## NiPt2Ru3 (No. 123)
DFT (LDA) results
lowest q = 0 optical phonon frequency ν_opt (minus sign if imaginary): 97.16 cm⁻¹